Calculated properties

1. Mn2Ca2O2SSe (P1): DD-RSH-CAM calculated largest gap near EF 3.731 eV, calculated occupied-unoccupied gap 3.731 eV, maximum spin magnetic moment on a single atom 4.263 Bohr magnetons
2. Cs2LiFeCl6 (Fm-3m), (110) surface, 7.1 Å film: DFT-PBEsol (remark: not the ground state) magnetic moment 0.50 μ_B/atom
3. MnFe2Ni3 (Amm2): DFT-PBEsol lowest zone-center optical phonon frequency (negative if imaginary) 166.3 1/cm
4. CPb3 (Pmmn): OFR2 (remark: doubtful: it includes the strain energy of another functional's geometry) E_f 0.77 eV/atom
5. FeIrCo4 intermetallic (Pmmm): HSEsol (remark: not the ground state) density of states N(E) averaged over approximately EF ± 0.2 eV 0.360 states/eV per atom, spin polarization ratio near the Fermi energy -41.17 %, maximum spin magnetic moment on a single atom 3.191 Bohr magnetons
6. Hf3S2Se2Te2 (C2), nanosheet, number of layers: 2: mBEEF calculated direct band gap 1.242 eV
7. TiZrGe2O8 (Cm), neutral oxygen vacancy (V_O) (site 2 of 8), 36-atom simulation cell, with respect to the elemental phases: DFT-PBEsol E_form 3.30 eV
8. TiWCo8Al2 (P3m1), neutral Ti-on-Co antisite (site 2 of 4), 36-atom cell, from the pure elements: BEEF-vdW (remark: doubtful: it includes the strain energy of another functional's geometry) E_form -0.42 eV
9. Ba2PdAu3Zn4 intermetallic (P-4m2): DFT-PBEsol density of states N(E) averaged over approximately EF ± 0.4 eV 0.463 states/eV per atom
10. Co2Pt3Ni (P-3m1), (0001) surface, 19.3 Å film: DFT-r2SCAN density of states N(E) averaged over approximately EF ± 0.2 eV 0.869 states/eV per atom, spin polarization ratio near the Fermi energy -63.95 %, maximum spin magnetic moment on a single atom 2.147 Bohr magnetons
11. BiSbTe3 (R3m), nanosheet, number of layers: 1: HSE03 calculated band gap Eg 1.03 eV
12. In3BiTe (P21/m), (010) surface, 9.4 Å film: DFT-PBEsol (remark: doubtful) work function Φ 3.89 eV
13. BiNiSrBaO6 (I-4m2): DFT-r2SCAN density of states N(E) averaged over approximately EF ± 0.4 eV 0.152 states/eV per atom, ΔE_mix vs. Fm-3m Ba2NiBiO6 and Fm-3m Sr2NiBiO6 6.054 meV per atom
14. Cd3S2Se (010) surface (Fdd2), 12.5 Å thick film: DFT-HSE06 mean nearest-neighbour distance 2.526 angstrom, film thickness measured between the outermost atomic centers 10.95 angstrom, shortest interatomic distance 2.463 angstrom
15. uranyl difluoride (R-3m), nanosheet, number of layers: 2: SOGGA (remark: doubtful) average electron effective mass 8.19 m0
16. SnGe3RuP4 (P1): MS-PBEl (remark: doubtful: it includes the strain energy of another functional's geometry) E_f -0.16 eV/atom
17. W4Sn2TeS7Se4 (P1), middle pair: r2SCAN+rVV10 (remark: doubtful: the cells may differ in a second way, such as a distortion that only some of them made, so their differences needn't come from the stated change) calculated largest gap near EF 0.393 eV, calculated occupied-unoccupied gap 0.393 eV
18. TaPd7 intermetallic (C2/m), gold substituting for palladium (Au_Pd) (next to 8 Pd and 4 Ta), 1 of 28 replaced: DFT-HSE06 (remark: doubtful) substitutional energy 0.82 eV
19. nickel zinc nitride Ni6Zn2N (Fm-3m): DFT-PBEsol E_f -0.23 eV/atom
20. Hf2CN (I4_1/amd): rev-vdW-DF2 density of states N(E) averaged over approximately EF ± 0.2 eV 0.208 states/eV per atom
21. BaRhPt2Ga4 intermetallic (R-3m), copper substituting for rhodium (Cu_Rh), 1 of 4 replaced: BEEF-vdW substitutional energy 0.95 eV
22. MoCoNi2Si5 (Imm2), (100) surface, 5.7 Å film: DFT-PBEsol surface energy per unit area 1.87 J/m2
23. Ca2Mg3Ag intermetallic (P6_3/mmc): DFT-r2SCAN E_f -0.18 eV/atom
24. CaIn2Bi2 (P63/mmc), (10-10) surface, 8.0 Å film: DFT-HSE06 (remark: doubtful: it includes the strain energy of another functional's geometry) surface energy per unit area 0.62 J/m2